CCSD(T)//ωB97X-D3(BJ) predicts that the gas-phase dissociation n-C5H12 → CH3CH2CHCH2CH3 + H (parent molecule: pentane) (remark: not checked against measurements) has a bond dissociation energy at 0 K of 4.19 eV.
LC-ωPBE-D3(BJ)/SMD//B3LYP-D4 gives Si-Br bond scission by HF in the halogen-etched Si model cluster Si(SiH3)3-Br in water (1 M etchant, 3 more waters treated explicitly, associative channel) (remark: this method missed its lab check; no saddle was found, so a constrained structure stands in for it) a Gibbs energy of the second transition state relative to the separated reactants (Si-Br breaks, 25 °C) of 46.5 kJ/mol.
HSE06 on r²SCAN+rVV10 geometries predicts that a Pca2_1 Hf0.5Zr0.5O2 (001) slab in vacuum (8 cation layers) (P along c, Hf and Zr ordered on alternate planes, F⁻ adsorption on the positive side and F-for-O substitution on the negative side, 1 of each per 26 Å²) (remark: not checked against measurements; the k-mesh can miss a band edge) has an ionisation energy (polarization's positive face) of 7.41 eV, an ionisation energy (polarization's negative face) of 8.10 eV, an electron affinity (polarization's positive face) of 2.27 eV, an electron affinity (polarization's negative face) of 2.96 eV and a calculated band gap (counting any surface states) of 5.14 eV.
r²SCAN+rVV10 predicts that the reaction SiF4(g) → SiF3* + F* (dissociative adsorption; the two halves go to the two atoms of one dimer) at whichever two nearby dimer atoms give the lowest path (bare Si and bare Si) on 2×1-reconstructed clean Si(001) (A = 2.36 nm² per surface cell) (remark: this method missed its lab check on barriers) has an activation barrier (from the adsorbed state) of 0.40 eV, a transition-state energy (relative to the separated reactants) of 0.08 eV, a reverse barrier of 1.88 eV and an overall barrier (largest rise from any state to a later one) of 0.40 eV.
ωB97X-D3(BJ) gives the post-reactive complex for IrCl3 + BH3 → IrHCl2 + BH2Cl (ligand exchange, gas phase) (triplet state) a B-Cl distance (bond that the reaction forms) of 1.85 Å and a B-Cl Mayer bond order (bond that the reaction forms) of 1.03.
scalar-relativistic r²SCAN predicts that a two-atom system of uncharged Ar and Hg in free space (lowest electronic state found, interaction energy divided by the bare nuclear Coulomb repulsion) (remark: not checked against measurements) has a screening function (0.7 Å apart) of 0.0229, a screening function (0.8 Å apart) of 0.0157, a screening function (0.9 Å apart) of 0.0110, a screening function (1 Å apart) of 0.00786, a screening function (1.1 Å apart) of 0.00572 and a screening function (1.2 Å apart) of 0.00421.
LC-ωPBE-D3(BJ)/SMD//B3LYP-D4 with no outer waters and a literature proton hydration energy gives the aqueous equilibrium [Ti(OH)4(H2O)2] + H3P2O7⁻ + H⁺ ⇌ [TiO(H2P2O7)(H2O)3] + 2 H2O (ligand, in any protonation state: pyrophosphate) (remark: not checked against measurements, and ωB97M-V/SMD's mean absolute error on binding constants is 8.1 log units) a log10 of the equilibrium constant at 25 °C of 20.7.
transition-state theory on rev-vdW-DF2//r²SCAN+rVV10 gives the reaction Cl* + AsH3 → AsH2* + HCl on chlorine-passivated Si0.5Ge0.5(100)-(2×1) surface with a single Cl on every dimer atom (surface cell area 1.22 nm², p = 10 Pa) (remark: this method missed its lab check on sticking probabilities; one random arrangement of the alloy) a log10 of the net rate per site in s⁻¹, ignoring competing reactions (150 °C) of -9.3, a log10 of the net rate per site in s⁻¹, ignoring competing reactions (250 °C) of -7.3, a log10 of the net rate per site in s⁻¹, ignoring competing reactions (350 °C) of -5.9 and a log10 of the net rate per site in s⁻¹, ignoring competing reactions (450 °C) of -4.9.